First-principles data

Compound, System, Method, Remark, Thermochemical threshold Eth(0 K) [eV]
the gas-phase dissociative ionization e⁻ + Ni(PF3)2 → Ni(PF3)⁺ + PF3 + 2 e⁻, -, r2SCAN-D4//ωB97X-D3(BJ), not checked against measurements, 9.62
gas-phase dissociative ionization e⁻ + MoCl2(NMe2) → MoCl2 + NMe2⁺ + 2 e⁻, -, B2GP-PLYP-D3(BJ)//ωB97X-D3(BJ), "not checked against measurements; a ground state's spin is unsure; the ion is taken intact, though it has a lower isomer", 12.36
electron-attachment-induced cleavage of vapor-phase GeCl2Br2 into neutral GeClBr2 and the atomic chlorine anion, -, CCSD(T)//ωB97X-D3(BJ), not checked against measurements, 0.21
polar dissociation of an isolated CF3OCHF2 molecule to CF3OCF2⁺ and H⁻ by electron impact, parent molecule: difluoromethyl trifluoromethyl ether, PBE0-D3(BJ)//ωB97X-D3(BJ), not checked against measurements, 11.82
gas-phase dissociative ionization e⁻ + MoO2Cl(OEt) → MoO2(OEt)⁺ + Cl + 2 e⁻, -, r2SCAN-D4//ωB97X-D3(BJ), not checked against measurements, 12.80
gas-phase dissociative electron attachment e⁻ + Si(OMe)(OEt) → Si(OEt)⁻ + OCH3, -, r2SCAN-D4//ωB97X-D3(BJ), not checked against measurements, 3.89
the gas-phase dissociative ionization e⁻ + Rh(OAc)3 → Rh(OAc)2⁺ + OAc + 2 e⁻, -, PBE0-D3(BJ)//ωB97X-D3(BJ), not checked against measurements; a ground state's spin is unsure, 11.38
gas-phase dissociative ionization e⁻ + BMe2(NEt2) → BMe(NEt2)⁺ + CH3 + 2 e⁻, -, ωB97M-V//ωB97X-D3(BJ), not checked against measurements, 9.71
the gas-phase dissociative electron attachment e⁻ + LaCl2(OiPr) → LaCl(OiPr)⁻ + Cl, -, r2SCAN-D4//ωB97X-D3(BJ), not checked against measurements, 4.55
the gas-phase dissociative electron attachment e⁻ + Ta(O)H2 → Ta(O)H⁻ + H, -, PBE0-D3(BJ)//ωB97X-D3(BJ), not checked against measurements, 1.92
the gas-phase ion-pair formation e⁻ + TeBr2 → TeBr⁺ + Br⁻ + e⁻, -, B2GP-PLYP-D3(BJ)//ωB97X-D3(BJ), not checked against measurements, 7.40
the gas-phase dissociative electron attachment e⁻ + CBrI → CBr + I⁻, -, CCSD(T)//ωB97X-D3(BJ), not checked against measurements, -0.95
gas-phase ion-pair formation e⁻ + GeH3Et → GeH3⁻ + C2H5⁺ + e⁻, -, PBE0-D3(BJ)//ωB97X-D3(BJ), not checked against measurements, 9.64
gas-phase ion-pair formation e⁻ + InMe(PH3) → In(PH3)⁺ + CH3⁻ + e⁻, -, B2GP-PLYP-D3(BJ)//ωB97X-D3(BJ), not checked against measurements, 7.38
electron-attachment-induced cleavage of vapor-phase SOF3 into neutral SOF2 and the atomic fluorine anion, -, CCSD(T)//ωB97X-D3(BJ), not checked against measurements, -2.50
gas-phase dissociative ionization e⁻ + GaMe(SH) → Ga(SH)⁺ + CH3 + 2 e⁻, -, B2GP-PLYP-D3(BJ)//ωB97X-D3(BJ), not checked against measurements, 9.96
gas-phase dissociative ionization e⁻ + WCp(CO)(NO) → WCp(CO)⁺ + NO + 2 e⁻, -, PBE0-D3(BJ)//ωB97X-D3(BJ), not checked against measurements; a ground state's spin is unsure, 10.47
gas-phase dissociative ionization e⁻ + AlMe3(SMe2) → AlMe3⁺ + Me2S + 2 e⁻, -, ωB97M-V//ωB97X-D3(BJ), not checked against measurements, 9.60
gas-phase ion-pair formation e⁻ + TiCl3(NHMe) → TiCl3⁻ + NHMe⁺ (rearranged) + e⁻, -, ωB97M-V//ωB97X-D3(BJ), "not checked against measurements; unsure, as CCSD(T) disagrees", 6.82
the gas-phase dissociative electron attachment e⁻ + SnH2Ph → SnH2⁻ + Ph, -, r2SCAN-D4//ωB97X-D3(BJ), not checked against measurements, 0.77
Bi⁺ + H⁻ ion-pair channel in gas-phase electron–BiH collisions, -, PBE0-D3(BJ)//ωB97X-D3(BJ), not checked against measurements; an atom's spin-orbit lowering may be too small, 8.96
gas-phase reaction e + Si(CF3)2 → CF3⁺ + Si(CF3) + 2e, -, ωB97M-V//ωB97X-D3(BJ), not checked against measurements, 12.00
gas-phase dissociative ionization e⁻ + CrO2HEt → Cr(O)HEt + O⁺ + 2 e⁻, -, PBE0-D3(BJ)//ωB97X-D3(BJ), not checked against measurements; the double hybrid and the other functionals disagree, 18.67
dissociative electron attachment to gas-phase TiOI yielding TiO⁻ + I, -, PBE0-D3(BJ)//ωB97X-D3(BJ), not checked against measurements, 2.20
polar dissociation of an isolated CrF2 molecule to CrF⁺ and F⁻ by electron impact, -, ωB97M-V//ωB97X-D3(BJ), not checked against measurements, 9.78
gas-phase dissociative ionization e⁻ + AlCl3(NHMe2) → AlCl3⁺ + HNMe2 + 2 e⁻, -, PBE0-D3(BJ)//ωB97X-D3(BJ), not checked against measurements, 13.06
gas-phase dissociative ionization e⁻ + InH(NMe2) → In(NMe2) + H⁺ + 2 e⁻, -, r2SCAN-D4//ωB97X-D3(BJ), not checked against measurements, 14.79
gas-phase dissociative electron attachment e⁻ + InMe(CF3) → In(CF3)⁻ + CH3, -, B2GP-PLYP-D3(BJ)//ωB97X-D3(BJ), not checked against measurements, 0.11
the gas-phase dissociative electron attachment e⁻ + BCl3(OMe2) → BCl3⁻ + Me2O, -, B2GP-PLYP-D3(BJ)//ωB97X-D3(BJ), not checked against measurements, 0.05
ionizing collision of an electron with a free LaOBr molecule producing LaO + Br⁺ + 2e, -, ωB97M-V//ωB97X-D3(BJ), not checked against measurements, 16.03
the gas-phase ion-pair formation e⁻ + SiCl3(OtBu) → SiCl3⁻ + OtBu⁺ (rearranged) + e⁻, -, r2SCAN-D4//ωB97X-D3(BJ), not checked against measurements, 7.99
the gas-phase dissociative electron attachment e⁻ + ZnCl(hfac) → ZnCl + hfac⁻, hfac: hexafluoroacetylacetonato, ωB97M-V//ωB97X-D3(BJ), not checked against measurements, 0.24